{"formula": "vacant Al site close to the coherent, pseudomorphic Al0.5Ga0.5N/GaN(0001) interface", "case": "3.5-Å depth in Al0.5Ga0.5N relative to interface 2, where Al0.5Ga0.5N meets the (000-1) N-face of GaN, 4 bonds to N", "xc": "hybrid DFT (HSE06)", "remark": "one site in one model; this method missed its lab check", "defect transition level above the valence band of GaN for charge -1 → -2, without lattice relaxation after the transition [eV]": 2.29, "Franck-Condon relaxation energy in charge state -2 after the vertical transition from -1 [eV]": 0.59, "defect transition level above the valence band of GaN for charge -2 → -1, without lattice relaxation after the transition [eV]": 1.14, "Franck-Condon relaxation energy in charge state -1 after the vertical transition from -2 [eV]": 0.56, "ΔQ between the relaxed geometries of charge states -1 and -2 [amu^½ Å]": 1.6}
{"formula": "N vacancy near the Si3N4/polar-GaN interfaces", "case": "0.8 Å into GaN from interface 2, N-polarity (000-1) face of GaN touching Si3N4, 3 bonds to Ga and 1 to Si", "xc": "hybrid DFT (HSE06)", "remark": "one site in one model; not converged with the cell's size; this method missed its lab check", "defect transition level above the valence band of GaN for charge -1 → -2, without lattice relaxation after the transition [eV]": 3.75, "Franck-Condon relaxation energy in charge state -2 after the vertical transition from -1 [eV]": 0.61, "defect transition level above the valence band of GaN for charge -2 → -1, without lattice relaxation after the transition [eV]": 2.44, "Franck-Condon relaxation energy in charge state -1 after the vertical transition from -2 [eV]": 0.71, "ΔQ between the relaxed geometries of charge states -1 and -2 [amu^½ Å]": 3.7}
{"formula": "Ga-site vacancy close to the SiO2/GaN(1-100) interface", "case": "1.5 Å from interface 2 on the GaN side, site with 4 N neighbors", "xc": "hybrid DFT (HSE06)", "remark": "one site in one model; one charge is only metastable; the defect moves or rebonds away from this site; this method missed its lab check", "defect transition level above the valence band of GaN for charge +4 → +3, without lattice relaxation after the transition [eV]": 0.47, "Franck-Condon relaxation energy in charge state +3 after the vertical transition from +4 [eV]": 0.89, "ΔQ between the relaxed geometries of charge states +4 and +3 [amu^½ Å]": 2.4}